Computed values

ClOSc in Pmmn, no. 59, freestanding sheet, 3-layer | HSE06+D3 (remark: doubtful: two programs disagree under rVV10) | directionally averaged hole effective mass (harmonic mean): 0.760 m₀
MgCd3Se2Te2 in Cm | r2SCAN meta-GGA | directionally averaged hole effective mass (harmonic mean): 0.293 m₀ | GH: 15.02 GPa | VRH-averaged elastic modulus E: 40.55 GPa | Hill-averaged Poisson ratio: 0.350 | polycrystalline longitudinal elastic wave velocity vl: 3.556 km/s | transverse sound velocity vt of the polycrystalline aggregate: 1.709 km/s
BeHg2Te5Zn2 in P1, no. 1 | DFT (PBEsol) | directionally averaged hole effective mass (harmonic mean): 0.168 m₀ | ΔE_mix vs. I-4 BeZn4Te5 and I-4 BeHg4Te5: 4.251 meV/atom
ordered GaTe0.5S0.5 in P-3m1, no. 164, freestanding sheet, 2-layer | r²SCAN+D3(BJ) | directionally averaged hole effective mass (harmonic mean): 0.185 m₀